formula, symmetry, case, functional, remark, result
C2 adsorbed on the Ni/Si-terminated NiSi(111) surface, -, -, rev-vdW-DF2, -, shortest C–Si bond length between adsorbate and surface 1.86 Å; shortest C–Ni bond length between adsorbate and surface 2.06 Å; intra-adsorbate C–C bond length 1.42 Å
addition reaction RuO4 + NH3 → RuO2(NH2O)(OH) in the gas phase, -, -, ωB97X-D3(BJ), -, S(products) − S(reactants) at 298 K and 1 bar -120.3 J/(mol K); zero-point energy correction to the reaction enthalpy 11.3 kJ/mol
"O-covered Rh(100) at a coverage of 3.5 O atoms/nm², starting from the clean surface", -, A = 1.15 nm² per surface cell, r2SCAN+rVV10, its electronic state is in doubt, broken back-bond count per simulation cell 0.0
MoI(ads) → Mo(ads) + I(ads) on Si-covered Mo(110) (14.3 Si atoms/nm²), -, lateral cell area: 1.12 nm², harmonic transition-state theory on optB88-vdW//rev-vdW-DF2, "the same calculation in rev-vdW-DF2 missed its lab check on clean surfaces' barriers; the surface itself rearranges; an adsorbed state may be short-lived; the layer rearranges into a higher form than its reference, and a lower one may exist", decadic logarithm of the forward rate coefficient in s⁻¹ at 200 °C 9.7; decadic logarithm of the forward rate coefficient in s⁻¹ at 300 °C 10.3; decadic logarithm of the forward rate coefficient in s⁻¹ at 400 °C 10.8
dissociative electron attachment to gas-phase BiF2 yielding BiF⁻ + F, -, -, PBE0-D3(BJ)//ωB97X-D3(BJ), not checked against measurements, "Eth (thermochemical, 0 K) 2.31 eV"
removal of one neutral bromine atom from TiClBr3⁺ in vacuum to leave TiClBr2⁺, -, -, ωB97M-V//ωB97X-D3(BJ), not checked against measurements, dissociation energy D_0 1.48 eV
SiI2CH3 adsorbed on Si-terminated TiSi(210) (axes b < c < a), -, -, rev-vdW-DF2, "this method missed its lab check; some starts fell apart, so it may be short-lived", "formation energy (gas-phase reference states: CH4, SiH4, HI, H2) -3.20 eV"
amorphous HfO2 surface with an OH density of 6.7 nm⁻², -, "reaction O-H* + Ru(tmm)(CO)3 → O-Ru(CO)3(tmm·H)* (Ru(tmm)(CO)3 = tricarbonyl(trimethylenemethane)ruthenium) at a full inhibitor layer of (dimethylamino)trimethylsilane (bound by SiMe3(NMe2) + H* → SiC3H9* + C2H7N; 2.5 per nm²), less one molecule per cell,, slab cell with a surface area of 1.19 nm²", HSE06-D3(BJ)//r2SCAN+rVV10, not checked against measurements; one patch of a glass that a learned potential made, "apparent barrier (transition state vs. separated reactants) 1.17 eV; activation barrier from the adsorbed state 2.08 eV; increase in TS energy caused by the inhibitor, relative to the uninhibited surface, each at its best site 0.78 eV; reaction energy with the products still adsorbed, referenced to the separated reactants -0.10 eV"
gaseous iPrCp, -, name: isopropylcyclopentadienyl radical, ωB97X-D3(BJ), -, length of the shortest C-H bond 1.089 Å; longest C–H bond distance 1.107 Å; shortest C–C bond 1.361 Å; longest bond distance R(C–C) 1.540 Å
cobalt interstitial in amorphous SiO2, -, "q = 0, average of the lowest-energy sites of the cells", r²SCAN, not checked against measurements; a learned potential made the glass, heat of solution relative to bulk Co 3.25 eV; E_sol vs. isolated Co atom -1.38 eV
reaction Ru(C6H6)(chd)(g) + 2 SiHCl3(g) → RuSi(s) + 2 C6H6(g) + SiCl4(g) + H2(g) + 2 HCl(g), -, "chd: 1,3-cyclohexadiene", ωB97M-V with measured sublimation enthalpies and rev-vdW-DF2's formation energy of the solid, this method missed its lab check, ΔH_298K for the reaction -1.11 eV
low quartz (SiO2), -, "H-B pair (H_i–B_Si), charge -1, spin 1/2, about C1 symmetry, nucleus: Si with 4 O at 1.58 to 1.63 Å, 2.37 Å from the atom with the most spin", DD-PBE0 on HSE06 geometries, this charge is never the stable one; the isotropic part lacks core polarization, isotropic part of the ²⁹Si hyperfine tensor 6.78 MHz; anisotropic ²⁹Si hyperfine constant b (A∥ = a + 2b) -0.51 MHz
the reaction AlH2I* → AlHI* + H* on Al/Ir-terminated IrAl(110), -, -, harmonic transition-state theory on r2SCAN+rVV10//rev-vdW-DF2, the same calculation in rev-vdW-DF2 missed its lab check on barriers; a bond is so stretched that an adsorbate may be little more than its pieces, "decadic logarithm of the forward rate coefficient in s⁻¹ at 200 °C 12.4; decadic logarithm of the forward rate coefficient in s⁻¹ at 300 °C 12.6; decadic logarithm of the forward rate coefficient in s⁻¹ at 400 °C 12.7; lg(k_rev/s⁻¹) at 300 °C, site-normalised, unit coverages 10.0"
the reaction AlCpI2* → AlCpI* + I* on Al-terminated γ-TiAl(110), -, -, harmonic transition-state theory on rev-vdW-DF2, "this method missed its lab check on barriers; the barrier may be too low, as DFT didn't follow the whole path", "decadic logarithm of the forward rate coefficient in s⁻¹ at 200 °C 4.7; decadic logarithm of the forward rate coefficient in s⁻¹ at 300 °C 6.2; decadic logarithm of the forward rate coefficient in s⁻¹ at 400 °C 7.2; lg(k_rev/s⁻¹) at 300 °C, site-normalised, unit coverages 3.6; log10 of the reaction probability per incident gas molecule at 300 °C 0.0"
porous organosilicate glass (SiCOH) with a CH3:Si ratio of 2:3 (Si27C18O45H54 model), -, "one Ar atom, transition state with closest guest–host pair Ar···H at 2.98 Å, in one cell's bottleneck centred 2.94 Å from the nearest atom of the glass without the guest", r2SCAN+rVV10, the glass is a bond-switching model, "guest harm. vib. freq. (highest, glass fixed) 30 cm⁻¹"
dissociation of RuOF3⁻ into RuF3 and O⁻ in the gas phase, -, -, ωB97M-V//ωB97X-D3(BJ), "not checked against measurements; unsure, as CCSD(T) disagrees; a ground state's spin is unsure", dissociation energy D_0 5.95 eV
reaction SiCl* + H* → HCl* + Si* on Si-terminated MnP-type RhSi(011) (axes b < a < c), -, -, harmonic transition-state theory on rev-vdW-DF2, this method missed its lab check on barriers, "log10 of the forward rate constant in s⁻¹ at 200 °C, per site at unit coverages -0.7; log10 of the forward rate constant in s⁻¹ at 300 °C, per site at unit coverages 1.7; log10 of the forward rate constant in s⁻¹ at 400 °C, per site at unit coverages 3.4; lg(k_rev/s⁻¹) at 300 °C, site-normalised, unit coverages 9.0"
bare TiN (100) substrate, -, "Si atom (bonded to C and 3 Cl, and to N of the surface) of intact adsorbed Si(nPr)Cl3, areal coverage of 0.86 per square nanometer", r2SCAN+rVV10, "at best metastable, as a reacted form is lower; a bond of the surface opens", d(Si–C) 1.89 Å; shortest Si–Cl bond length 2.12 Å; longest Si–Cl bond length 2.39 Å; interatomic distance of the Si-N bond (adsorbate to substrate) 1.73 Å; vertical distance above the highest heavy atom of the adsorbate-free surface 2.3 Å
hexagonal La2O3, "P-3m1, trigonal", "diffusion of interstitial Ag, path: the lowest for long-range travel within one plane, charge +1", GGA-PBEsol, not checked against measurements, "migration barrier 0.89 eV; activation volume for migration (positive when the barrier increases with pressure) 17.0 Å3; slope of migration energy vs. tensile biaxial strain in the (001) plane 90 meV/%; min. dE_m/dε over orientations (uniaxial stress ∥ [100], tensile ε > 0) -20 meV/%; upper limit over orientations of the slope of hopping barrier versus tensile strain, uniaxial loading along [100] 93 meV/%"
the gas-phase reaction Ti(OMe)4(thf) → Ti(OMe)4 + THF, -, thf: tetrahydrofuran, PBE0-D3(BJ), -, Ti-O bond length to the leaving ligand in the reactant 2.356 Å; summed Wiberg-Mayer bond order to the departing ligand 0.17; compliance-based force constant of the bond that breaks 32 N/m; sum of Bader atomic charges over the leaving ligand in the reactant 0.03 e; electronic dissociation energy to unrelaxed fragments 73 kJ/mol
gas-phase formation of Hf(CH3O)Cl3 and HCl from HfCl4 and CH3OH by protonolysis, -, -, PW6B95-D3(BJ)//ωB97X-D3(BJ), the same calculation in ωB97M-V missed its lab check on activation energies, "enthalpy of activation at 298 K (singlet pathway, from separated reactants) 0.8 kJ/mol"
amorphous oxide with a metal composition of In:Ga:Zn = 2:1:2, -, "O atom (bonded to 2 In, 1 Ga and 1 Zn; 3.24 Å from the defect) at an O vacancy (charge +2; the missing O was bonded to 2 In, 1 Ga and 1 Zn; nearest metals Zn at 1.9 Å, Ga at 2.0 Å, In at 2.4 Å, In at 2.6 Å and Ga at 3.3 Å)", r²SCAN, "such values missed their lab check; a learned potential made the glass; the sign means little, as η is near 1", oxygen-17 quadrupolar coupling C_Q 2.80 MHz; electric field gradient asymmetry parameter 0.99
low-density a-InGaZnO4 (ρ = 5.53 g/cm³), -, "Ga atom (neighbours O at 1.80, 1.81 and 1.85 Å; nearest metal In at 2.99 Å; 2.04 Å from the defect) at an O vacancy (charge +1; the missing O was bonded to 3 In and 1 Ga; nearest metals In at 1.8 Å, Ga at 2.0 Å, In at 2.5 Å, In at 2.6 Å and Zn at 3.2 Å)", LAK on r2SCAN geometries, a learned potential made the glass; this form is never the stable one in HSE06, s-like net spin within the atom's PAW radius 0.032 electrons; atomic p spin population (PAW sphere) 0.060 electrons; d spin density integrated over the atom's PAW sphere 0.015 electrons
reaction of H2O2 with GeCl(OH)2(OGeH3) in water to give GeCl(OH)2(OOH) and GeH3(OH), -, "in pure water, 1 M undissociated molecules, continuum solvation only", r2SCAN-D4/SMD//B3LYP-D4, checked against only a few measurements, reaction Gibbs energy ΔrG at 25 °C 17.6 kJ/mol
Zn/Mo co-substituted wurtzite AlN with cation-site fractions of 6.25% Zn and 2.08% Mo, -, "0 GPa, one Al44Zn3MoN48 quasirandom supercell, spatially uniform +P to −P switching through P6_3/mmc", LDA, not checked against measurements, "activation barrier for ferroelectric switching 174.9 meV per formula unit; ΔE(reversed − initial), same dopant site occupancy -5.1 meV per formula unit; Ps = ΔP/2 along the c axis 134.3 μC/cm²"
the gas-phase reaction Si(CH3)3(N(CH3)2) + cyclo[OSiH2OSiH2] → Si(CH3)3(OSiH2OSiH2N(CH3)2), -, second reactant: a molecular model of a siloxane ring of two Si; surface modeled: silica, ωB97M-V//ωB97X-D3(BJ), not checked against measurements, "enthalpy of activation at 298 K (singlet pathway, from separated reactants) 2.9 kJ/mol"
reaction Cu(iPr-amd)* → Cu(CH3CH(CH2)NC(CH3)NCH(CH3)CH3)* + H* on Al-terminated θ-CuAl2(001), -, "iPr-amd: N,N'-diisopropylacetamidinate", harmonic transition-state theory on optB88-vdW//rev-vdW-DF2, the same calculation in rev-vdW-DF2 missed its lab check on barriers, "decadic logarithm of the forward rate coefficient in s⁻¹ at 200 °C -2.1; decadic logarithm of the forward rate coefficient in s⁻¹ at 300 °C 0.4; decadic logarithm of the forward rate coefficient in s⁻¹ at 400 °C 2.2; lg(k_rev/s⁻¹) at 300 °C, site-normalised, unit coverages 0.9; log10 of the reaction probability per incident gas molecule at 300 °C 0.0"
amorphous SiOCN with 11 at.% H (Si40O40N18C10H14 model), -, "reaction Si-C + NH3 → Si-NH2 + H-C of one molecule with one Si-C bond, at one 1.89 Å bond picked for a low transition state, with the attacked Si bonded to 2 O, 1 N and 1 C, and the leaving C to 2 H and 2 Si at angles of 101°, 111° and 118° to the bond", transition-state theory on r2SCAN+rVV10, not checked against measurements; the glass is a bond-switching model; no tunnelling or back reaction, decadic logarithm of the kinetic prefactor in s⁻¹ with the zero-point vibrational term at 900 °C 11.8
amorphous oxide with a metal composition of In:Ga:Zn = 2:2:1, -, "O atom (bonded to 2 In, 1 Ga and 1 Zn; 3.46 Å from the defect) at interstitial H (charge +1; as a hydroxyl; nearest metals Ga at 2.4 Å, In at 2.5 Å, Ga at 2.5 Å, Zn at 2.6 Å and Ga at 2.9 Å)", LAK on r2SCAN geometries, such values missed their lab check; a learned potential made the glass, oxygen-17 quadrupolar coupling C_Q 1.42 MHz
a-Si3N4 slab terminated by NH2 (4.3 nm⁻²) and NH (4.3 nm⁻²), -, "Mo(CO)6 adsorbed on a full inhibitor layer of 2,2,6,6-tetramethyl-3,5-heptanedione (enol) (bound by Hthd + NH2* → C11H19O2* + NH3; 1.7 per nm²), less one molecule per cell,, slab cell with a surface area of 1.16 nm²", HSE06-D3(BJ)//r2SCAN+rVV10, not checked against measurements; one patch of a glass that a learned potential made; the reference layer relaxed to a lower form; the slab has a lower form, "molecular E_ads, negative for exothermic adsorption -0.75 eV"
"shorted KNbO3-based FeCAP (P4mm phase, (001) orientation) with Ir(001) electrodes", -, "17 cation planes thick, ending in NbO2, fcc Ir strained to fit the film, abrupt single-domain model, at the interface that the polarization points toward", r2SCAN+rVV10, not checked against measurements, "out-of-plane separation Δz between the film's outermost cations and the electrode's terminating plane 1.98 Å; corrugation of the electrode plane nearest the film 0.00 Å; net charge of the nearer electrode half by Bader partitioning, normalised to interface area -0.23 e/nm²; average Bader charge of the film's outermost O atoms -1.13 e; maximum vertical offset Δz of the film's O from its outermost cations (positive toward the electrode) -0.12 Å"
CdSe, P63mc, "Co on Cd's site at the I2 stacking fault on (0001), charge 0", r²SCAN, -, "Bader charge of Co at the site nearest the fault plane 0.86 e; dNN(Co), site closest to fault plane 2.451 Å; QTAIM charge of Co at a site remote from the fault 0.86 e; nearest-neighbor distance of Co far from the fault 2.452 Å; defect relaxation volume away from the fault, in the bulk-like region -16.2 Å3"